First-principles data

Q: What does LDA give for the (0 0 1) face of tantalum niobium germanide Ta2NbGe6 (C222) (6.8 Å thin film)?
A: The vacuum work function is 4.6 eV.

Q: What does PBEsol give for InGaAl5PAs6 (Cm)?
A: The calculated Eg is 1.1 eV.

Q: What does PBEsol give for the (1 0 0) face of As1 Nb1 Si1 (P4/nmm) (10.4 Å thin film)?
A: The mean nearest-neighbour (NN) spacing is 2.565 angstrom, the distance between the top and bottom atomic planes of the slab is 8.704 angstrom and the separation of the closest pair of atoms is 2.434 angstrom.

Task: estimate the PBE result for Pb_Li (site 1 of 2) in lithium tantalum niobium oxide Li2TaNbO6 (R3) (1 of 8 replaced) (remark: doubtful: it includes the strain energy of another functional's geometry).
Answer: ΔE_sub 4.1 eV

Q: What does PBE give for the cesium thallium indium iodide Cs4TlIn3I8 (P-3m1)?
A: The bulk modulus K is 12 GPa.

Task: estimate the optB88-vdW result for the (001) surface of ZnSnO3 (C2/m) (6.0 Å film) (remark: doubtful: it includes the strain energy of another functional's geometry).
Answer: surface energy per unit area 0.9 J/m²

Task: estimate the revTPSS result for neutral V_Si (4-fold site) in N4 O1 S1 Si4 (Cm) (30 atoms/cell).
Answer: largest atomic spin magnetic moment 0.554 μB

Q: What does r2SCAN give for neutral V_Ta (site 2 of 3) in zirconium tantalum carbide ZrTa5C6 (P-3m1) (relative to the pure elements, supercell of 36 atoms) (remark: doubtful)?
A: The E_form is 4.0 eV.

Task: estimate the PBE result for the (110) surface of IrCo3 (Cmc21) (4.4 Å film).
Answer: surface energy per unit area 2.6 J/m²

Q: What does r2SCAN+SOC give for Mo1 Re1 S2 Te2 (Imm2)?
A: The density of electronic states g(E) within roughly 0.4 eV on either side of the Fermi level is 0.382 states/eV per atom.

Q: What does PBE give for Cd substituting for In (site 1 of 2) in In2GaAlN4 (I-4) (1 in 8)?
A: The largest atomic spin magnetic moment is 0.146 μB.

Q: What does PBEsol give for the silver copper sulfide AgCuS (Pnma)?
A: The lattice parameter a is 7.896 angstrom, the lattice parameter b is 3.951 angstrom, the lattice parameter c is 6.533 angstrom, the volumetric mass density is 6.631 g/cm³, the mean nearest-neighbour (NN) spacing is 2.307 angstrom and the separation of the closest pair of atoms is 2.228 angstrom.
Experiment gives AgCuS (stromeyerite, Cmcm) a density of 6.26 g/cm³ (calculated from X-ray cell).